Calculated properties

compound, case, functional, remark, result
"Ru (0001), bare", "tetrakis(dimethylamido)hafnium adsorbed on a full inhibitor layer of butylsilane (bound by SiH3(nBu) → SiC4H10* + H2; 6.3 per nm²), surface cell area 1.57 nm², p = 10 Pa", transition-state theory on r2SCAN+rVV10, not checked against measurements; the reference layer relaxed to a lower form; with estimated vibrations, "log10 of the equilibrium site occupancy (fraction of sites) by the intact molecule at 250 °C, neglecting reactions -9.7"
bare c-TaN(100) (distorted), "reaction BuSH → SBu* + H* (by S-H scission, on the surface's metal atoms; BuSH = butanethiol), surface cell area 1.54 nm², p = 10 Pa", transition-state theory on r2SCAN+rVV10, this method missed its lab check on sticking probabilities; a structure isn't fully relaxed; its electronic state is in doubt; the ideal slab's distortion is peculiar to this cell, "log10(net TOF / s⁻¹) at 150 °C, without competing reactions 4.4; log10(net TOF / s⁻¹) at 250 °C, without competing reactions 4.4; log10(net TOF / s⁻¹) at 350 °C, without competing reactions 4.3; log10(net TOF / s⁻¹) at 450 °C, without competing reactions 4.3"
bare Co(0001), "reaction MoCl5 → MoCl4* + Cl* at a full inhibitor layer of trimethoxy(propyl)silane (bound by Si(nPr)(OMe)3 → SiC6H15O3* + ½ H2; 1.4 per nm²), less one molecule per cell,, 1.47 nm² cell", r2SCAN+rVV10, an unconfirmed saddle, Bader net atomic charge of the reacting Co at the saddle point -0.01 e; Bader net atomic charge of the reacting Mo at the saddle point 1.32 e; Bader net atomic charge of the reacting Cl at the saddle point -0.59 e
"bare WC(0001), ending in W", "reaction MoF6 → MoF4* + F* + F* (in which further bonds part too), 0.88 nm² cell", RPBE//r2SCAN+rVV10, not checked against measurements; other bonds change too, "reaction energy with the products still adsorbed and the surface annealed, referenced to the separated reactants -3.24 eV"
non-crystalline Si3N4 with 4.3 surface NH2 and 4.3 surface NH per square nanometer, "reaction [C4H10O3Si]H* + MoCl5 → [C4H10O3Si]MoCl4* + HCl at a full inhibitor layer of butyltrihydroxysilane (bound by Si(nBu)(OH)3 + NH2* → SiC4H11O3* + NH3; 3.4 per nm²), 1.16 nm² supercell", HSE06-D3(BJ)//r2SCAN+rVV10, not checked against measurements; its edge-sharing tetrahedra may be unusually reactive; one patch of a glass that a learned potential made; the slab has a lower form, adsorbed-product state energy with respect to the isolated reactants -0.11 eV; energy of the separated products relative to the separated reactants -0.06 eV
"Mo (110), bare", "full inhibitor layer of (dimethylamino)dimethyl(3,3,3-trifluoropropyl)silane (bound by SiMe2(C2H4CF3)(NMe2) → SiC7H15NF3* + ½ H2), grafting density 2.0 molecules/nm², 1.54 nm² simulation cell", optB88-vdW//r2SCAN+rVV10, r2SCAN+rVV10 missed its lab check on layers' densities and losses, "mean reaction energy, ΔE_rxn, per molecule -1.39 eV"
"W (110), bare", "reaction [C2H5O]* + MoO2Cl2 → Cl* + [C2H5O]MoO2Cl* at a full inhibitor layer of ethanol (bound by EtOH → C2H5O* + ½ H2; 6.7 per nm²), less one molecule per cell,, 1.48 nm² supercell", rev-vdW-DF2//r2SCAN+rVV10, not checked against measurements; other bonds change too; the reference layer relaxed to a lower form, adsorbed-product state energy with respect to the isolated reactants -3.83 eV; energy of the separated products relative to the separated reactants -0.39 eV
bare TiN(100) slab, "GaCl3 adsorbed on a full inhibitor layer of aniline (bound by aniline → C6H6N* + ½ H2; 4.5 per nm²), 1.78 nm² supercell", transition-state theory on r2SCAN+rVV10, not checked against measurements; its electronic state is in doubt; with estimated vibrations, Arrhenius parameter Ea of molecular desorption at 250 °C 0.90 eV; log10 of the frequency factor for molecular desorption in s⁻¹ at 250 °C 17.5; common logarithm of k_des in s⁻¹ for the molecularly adsorbed species leaving intact at 150 °C 6.7; common logarithm of k_des in s⁻¹ for the molecularly adsorbed species leaving intact at 250 °C 8.8; common logarithm of k_des in s⁻¹ for the molecularly adsorbed species leaving intact at 350 °C 10.2